Simulation summary

Ag2Sn [Cmcm, #63] by r2SCAN meta-GGA => atomic volume 19.8 A^3/atom
NbIr2Co [Ama2, #40] by GGA-PBEsol => formation energy -0.48 eV per atom
CoPt2Pd5 [I4/mmm, #139] by MS0 (remark: doubtful) => N(E) within ~0.2 eV of EF 1.315 states/eV per atom, spin polarization near the Fermi level -34.53 %
Rb2ZnGeSe4 [P42/mcm, #132] by GGA-PBEsol => CBM effective mass 0.44 m_0
Nb3VAs4Te4 [C2, #5] by r2SCAN meta-GGA => unit cell dimension a 6.554 Å, length of lattice vector b 12.85 Å, c lattice constant 6.556 Å, ρ 7.417 g/cm3, ⟨dNN⟩ 2.708 Å, β (conventional cell) 112.4 deg
ordered Mg0.75Zn0.25Se0.75Te0.25 [Pmm2, #25], using the Cd3ZnSe3Te cell parameters by GGA-PBEsol => ⟨dNN⟩ 2.602 Å, mean distance d_avg of the 4 nearest atoms from the Mg site 2.649 Å
C28H12F4N4O2S2 [P-1, #2], P = 3 GPa by DFT-LDA (remark: doubtful: the gap is so narrow that the bands may be inverted) => hole conductivity effective mass (directional harmonic mean) 0.849 m_0
RhCo2Ni2Al5 [P4/mmm] by r2SCAN meta-GGA => formation energy -0.71 eV per atom
CoPtRu2Al4 [P4mm], on the lattice of CoPtNi2Al4 by GGA-PBEsol => theoretical band gap Eg 0.00 eV
Zr4NbGa3 [I4/mmm, #139] by SG4 => N(E) within ~0.2 eV of EF 0.379 states/eV per atom
CB4Cl6O [R3m, #160] by DFT-LDA => theoretical Eg^dir 3.887 eV
Sc2Ru3Co [R-3m] by PET-OMat-S (machine-learned potential) => GH 54.52 GPa, VRH Young's modulus 148.2 GPa, elastic constant C11 261.2 GPa, elastic constant C12 160.7 GPa, elastic constant C13 115.1 GPa, elastic constant C33 282.1 GPa
ordered W0.5Mo0.5Si2C3 [P3m1, #156] by rSCAN => theoretical band gap Eg 0.00 eV
CaCu4SbAs [Cmmm, #65], P = 3 GPa by PBEsol+SOC => N(E) within ~0.4 eV of EF 0.249 states/eV per atom
ScGa3Al2N6 [C222] by GGA-PBEsol => static k value 10.4
ZnHgSb [P63mc, #186] by SevenNet-0 (machine-learned potential) => formation energy 0.08 eV per atom
MnGa2S2Se2 [P1, #1] by HSE06 hybrid DFT => atomic volume 24.0 A^3/atom
osmium tetraoxide [I-42m, #121] by ωB97X => theoretical band gap Eg 9.55 eV
Ba2ScBiN6 [P4/mmm], +1.6% uniaxial strain along [110] by r2SCAN meta-GGA => N(E) within ~0.2 eV of EF 1.055 states/eV per atom, E_strain 0.581 meV/atom, uniaxial stress (+ tensile, − compressive) 0.861 GPa
molybdenum hemicarbide [Pnma, #62] by GGA-PBEsol => atomic volume 12.2 A^3/atom
WV2CN2 [I4/mmm, #139] by HSE06 hybrid DFT => theoretical band gap Eg 0.00 eV
Mo3Ir2Ni [P-6m2, #187] by HSE06 hybrid DFT (remark: without LO-TO splitting) => maximum zone-center phonon frequency (no LO-TO splitting) 248 cm⁻¹
Hf3Ta2N5 [C2/m, #12], (001) in-plane biaxial strain of +1.2% by r2SCAN meta-GGA => N(E) within ~0.2 eV of EF 0.277 states/eV per atom, E_strain 5.563 meV/atom, average in-plane stress (tensile positive) 6.642 GPa
Na2GeMoN4 [I-4, #82] by GGA-PBEsol => compression modulus 76 GPa